First-principles data

| Crystal | Symmetry | Functional | V/N [Å3/atom] |
|---|---|---|---|
| BiTh3N3 | C2/m | r2SCAN meta-GGA | 22.0 |